First-principles data

crystal & space group & case & method & remark & result \\
\hline
cubic scandium trialuminide (Al3Sc) & Pm-3m, No. 221 & random distribution of aluminum vacancies, concentration 8% on the aluminum sublattice, 5.8 per 100 sites overall, frozen ions, orientationally averaged & LDA + Kubo-Greenwood on PBEsol geometries & not checked against measurements & ρ0 69.2 μΩ-cm; ratio of residual resistivity ρ0 to defect content 12 μΩ cm per % of sites \\
non-crystalline Ru65Al35 & - & melt-quenched, frozen ions & LDA + Kubo-Greenwood on PBEsol geometries & the same calculation in r2SCAN missed its lab check on glasses; a learned potential made the glass & zero-temperature resistivity 149 μΩ-cm \\
orthorhombic titanium monosilicide (TiSi) & Pnma, No. 62 & O atoms randomly occupying interstitial sites, defect-to-lattice-site ratio 3.1:100, frozen ions, orientationally averaged & r2SCAN + Kubo-Greenwood on PBEsol geometries & not checked against measurements; may be somewhat high, as the method gives the perfect crystal a resistivity too; the host has few or slow carriers, so it may be off severalfold & ρ0 126 μΩ-cm; ratio of residual resistivity ρ0 to defect content 40 μΩ cm per % of sites \\
orthorhombic platinum monosilicide (PtSi) & Pnma, No. 62 & randomly distributed Pt_Si substitutional defects, concentration 6% on the silicon sublattice, 3.0 per 100 sites overall, frozen ions, orientationally averaged & PBEsol + Kubo-Greenwood & not checked against measurements; the perfect host distorts too; part may come from the host's own distortion & ρ0 47.0 μΩ-cm; ratio of residual resistivity ρ0 to defect content 16 μΩ cm per % of sites \\
NbSi2 & P6222 & randomly placed Nb vacancies, 12.2 per 100 lattice sites, or 37% of the Nb sites, atoms at rest, averaged over directions & r2SCAN + Kubo-Greenwood on PBEsol geometries & not checked against measurements & ρ0 207 μΩ-cm; ratio of residual resistivity ρ0 to defect content 17 μΩ cm per % of sites \\
orthorhombic dinickel silicide (Ni2Si) & Pnma, No. 62 & O atoms randomly occupying interstitial sites, defect-to-lattice-site ratio 12.0:100, frozen ions, orientationally averaged & PBEsol + Kubo-Greenwood & not checked against measurements; a cell changed shape, which a film might not allow; not fully relaxed & ρ0 189 μΩ-cm; ratio of residual resistivity ρ0 to defect content 16 μΩ cm per % of sites \\
trigonal tantalum heminitride (Ta2N) & P-3m1, No. 164 & randomly distributed Al_Ta substitutional defects, concentration 18% on the tantalum sublattice, 12.1 per 100 sites overall, frozen ions, orientationally averaged & LDA + Kubo-Greenwood on PBEsol geometries & not checked against measurements & ρ0 100 μΩ-cm; ratio of residual resistivity ρ0 to defect content 8.2 μΩ cm per % of sites \\
tetragonal dihafnium silicide (Hf2Si) & I4/mcm, No. 140 & randomly distributed Si_Hf substitutional defects, concentration 9% on the hafnium sublattice, 6.2 per 100 sites overall, frozen ions, orientationally averaged & r2SCAN + Kubo-Greenwood on PBEsol geometries & not checked against measurements & ρ0 102 μΩ-cm; ratio of residual resistivity ρ0 to defect content 16 μΩ cm per % of sites \\
cubic tantalum(IV) carbide (TaC) & Fm-3m, No. 225 & randomly distributed Si_Ta substitutional defects, concentration 6% on the tantalum sublattice, 2.9 per 100 sites overall, frozen ions, orientationally averaged & PBEsol + Kubo-Greenwood & not checked against measurements & ρ0 28.9 μΩ-cm; ratio of residual resistivity ρ0 to defect content 10 μΩ cm per % of sites \\
non-crystalline Ir65C35 & - & melt-quenched, frozen ions & r2SCAN + Kubo-Greenwood on PBEsol geometries & this method missed its lab check on glasses; some light atoms bonded to each other; a learned potential made the glass & zero-temperature resistivity 166 μΩ-cm \\
cubic LuAl2 & Fd-3m, No. 227 & randomly distributed Al_Lu substitutional defects, concentration 18% on the lutetium sublattice, 5.9 per 100 sites overall, frozen ions, orientationally averaged & r2SCAN + Kubo-Greenwood on PBEsol geometries & not checked against measurements & ρ0 63.4 μΩ-cm; ratio of residual resistivity ρ0 to defect content 11 μΩ cm per % of sites \\
amorphous Rh65O35 & - & melt-quenched, atoms at rest & LDA + Kubo-Greenwood on PBEsol geometries & the same calculation in r2SCAN missed its lab check on glasses; a learned potential made the glass & zero-temperature resistivity 141 μΩ-cm \\
cubic molybdenum (Mo) & Im-3m, No. 229 & randomly distributed Al_Mo substitutional defects, defect-to-lattice-site ratio 3.0:100, frozen ions, orientationally averaged & r2SCAN + Kubo-Greenwood on PBEsol geometries & not checked against measurements & ρ0 17.8 μΩ-cm; ratio of residual resistivity ρ0 to defect content 5.9 μΩ cm per % of sites \\
cubic AlPd & P213, No. 198 & randomly distributed Al_Pd substitutional defects, concentration 12% on the palladium sublattice, 6.2 per 100 sites overall, frozen ions, orientationally averaged & PBEsol + Kubo-Greenwood & not checked against measurements & ρ0 73.2 μΩ-cm; ratio of residual resistivity ρ0 to defect content 12 μΩ cm per % of sites \\
Ru & P63/mmc & randomly placed interstitial O atoms, 3.1 per 100 lattice sites, atoms at rest, averaged over directions & PBEsol + Kubo-Greenwood & not checked against measurements & ρ0 19.0 μΩ-cm; ratio of residual resistivity ρ0 to defect content 6.1 μΩ cm per % of sites \\
cubic elemental tantalum (Ta) & Im-3m, No. 229 & randomly distributed P_Ta substitutional defects, defect-to-lattice-site ratio 3.0:100, frozen ions, orientationally averaged & LDA + Kubo-Greenwood on PBEsol geometries & not checked against measurements & ρ0 19.8 μΩ-cm; ratio of residual resistivity ρ0 to defect content 6.6 μΩ cm per % of sites \\
non-crystalline Ir80O20 & - & melt-quenched, frozen ions & PBEsol + Kubo-Greenwood & the same calculation in r2SCAN missed its lab check on glasses; its elements have begun to separate, so it may depend on the cell's size; a learned potential made the glass & zero-temperature resistivity 117 μΩ-cm \\
amorphous Cu65C35 & - & melt-quenched, atoms at rest & PBEsol + Kubo-Greenwood & the same calculation in r2SCAN missed its lab check on glasses; the cells have too few levels near the Fermi level for a sure extrapolation; the true value may be far higher, owing to localization; some light atoms bonded to each other; not fully relaxed; a learned potential made the glass & zero-temperature resistivity 322 μΩ-cm \\
cubic ruthenium monoaluminide (RuAl) & Pm-3m, No. 221 & random distribution of ruthenium vacancies, concentration 6% on the ruthenium sublattice, 2.8 per 100 sites overall, frozen ions, orientationally averaged & r2SCAN + Kubo-Greenwood on PBEsol geometries & not checked against measurements & ρ0 18.6 μΩ-cm; ratio of residual resistivity ρ0 to defect content 6.6 μΩ cm per % of sites \\
Mo3Si & Pm-3n & randomly placed Si atoms on Mo sites, 3.1 per 100 lattice sites, or 4% of the Mo sites, atoms at rest, averaged over directions & r2SCAN + Kubo-Greenwood on PBEsol geometries & not checked against measurements & ρ0 43.5 μΩ-cm; ratio of residual resistivity ρ0 to defect content 14 μΩ cm per % of sites \\
TaN & Fm-3m & randomly placed Si atoms on Ta sites, 12.0 per 100 lattice sites, or 24% of the Ta sites, atoms at rest, averaged over directions & LDA + Kubo-Greenwood on PBEsol geometries & not checked against measurements; the perfect host distorts too; part may come from the host's own distortion; many defects may have changed form on relaxing & ρ0 210 μΩ-cm; ratio of residual resistivity ρ0 to defect content 17 μΩ cm per % of sites \\
tetragonal AlRe2 & I4/mmm, No. 139 & randomly distributed Al_Re substitutional defects, concentration 9% on the rhenium sublattice, 6.2 per 100 sites overall, frozen ions, orientationally averaged & PBEsol + Kubo-Greenwood & not checked against measurements & ρ0 175 μΩ-cm; ratio of residual resistivity ρ0 to defect content 28 μΩ cm per % of sites \\
cubic zirconium trialuminide (Al3Zr) & Pm-3m, No. 221 & random distribution of zirconium vacancies, concentration 23% on the zirconium sublattice, 5.8 per 100 sites overall, frozen ions, orientationally averaged & PBEsol + Kubo-Greenwood & not checked against measurements & ρ0 85.0 μΩ-cm; ratio of residual resistivity ρ0 to defect content 15 μΩ cm per % of sites \\
orthorhombic lutetium monosilicide (LuSi) & Cmcm, No. 63 & random distribution of lutetium vacancies, concentration 12% on the lutetium sublattice, 6.2 per 100 sites overall, frozen ions, orientationally averaged & PBEsol + Kubo-Greenwood & not checked against measurements & ρ0 128 μΩ-cm; ratio of residual resistivity ρ0 to defect content 20 μΩ cm per % of sites \\
Rh & Fm-3m & randomly placed interstitial B atoms, 5.8 per 100 lattice sites, atoms at rest, averaged over directions & LDA + Kubo-Greenwood on PBEsol geometries & not checked against measurements & ρ0 8.6 μΩ-cm; ratio of residual resistivity ρ0 to defect content 1.5 μΩ cm per % of sites \\
cubic titanium(III) nitride (TiN) & Fm-3m, No. 225 & randomly distributed Si_Ti substitutional defects, concentration 6% on the titanium sublattice, 2.9 per 100 sites overall, frozen ions, orientationally averaged & r2SCAN + Kubo-Greenwood on PBEsol geometries & not checked against measurements & ρ0 28.2 μΩ-cm; ratio of residual resistivity ρ0 to defect content 9.8 μΩ cm per % of sites \\
tetragonal moly disilicide (MoSi2) & I4/mmm, No. 139 & N atoms randomly occupying interstitial sites, defect-to-lattice-site ratio 3.2:100, frozen ions, orientationally averaged & PBEsol + Kubo-Greenwood & not checked against measurements; over 15% unsure, as the sampled cells differ; the extrapolation to zero broadening is over 20% unsure; the cells have too few levels near the Fermi level for a sure extrapolation; the host has few or slow carriers, so it may be off severalfold & ρ0 165 μΩ-cm; ratio of residual resistivity ρ0 to defect content 52 μΩ cm per % of sites \\
hexagonal tungsten monocarbide (WC) & P-6m2, No. 187 & randomly distributed Si_W substitutional defects, concentration 24% on the tungsten sublattice, 11.8 per 100 sites overall, frozen ions, orientationally averaged & PBEsol + Kubo-Greenwood & not checked against measurements; the true value may be far higher, owing to localization; some light atoms bonded to each other & ρ0 399 μΩ-cm; ratio of residual resistivity ρ0 to defect content 34 μΩ cm per % of sites \\
Al & Fm-3m & randomly placed interstitial N atoms, 12.0 per 100 lattice sites, atoms at rest, averaged over directions & LDA + Kubo-Greenwood on PBEsol geometries & not checked against measurements & ρ0 39.6 μΩ-cm; ratio of residual resistivity ρ0 to defect content 3.3 μΩ cm per % of sites \\
hexagonal dipalladium silicide (Pd2Si) & P-62m, No. 189 & random distribution of silicon vacancies, concentration 37% on the silicon sublattice, 12.2 per 100 sites overall, frozen ions, orientationally averaged & r2SCAN + Kubo-Greenwood on PBEsol geometries & not checked against measurements; part may come from the host's own distortion; the lattice partly rebuilt itself on relaxing; a cell changed shape, which a film might not allow & ρ0 91.2 μΩ-cm; ratio of residual resistivity ρ0 to defect content 7.5 μΩ cm per % of sites \\
amorphous Ti3Al & - & melt-quenched, atoms at rest & PBEsol + Kubo-Greenwood & the same calculation in r2SCAN missed its lab check on glasses; a learned potential made the glass & zero-temperature resistivity 166 μΩ-cm \\
cubic AlMo3 & Pm-3n, No. 223 & chemical (antisite) disorder, long-range order parameter S = 0.75, with 1 fully ordered and 0 fully disordered, static lattice, directionally averaged & r2SCAN + Kubo-Greenwood on PBEsol geometries & not checked against measurements & ρ0 118 μΩ-cm \\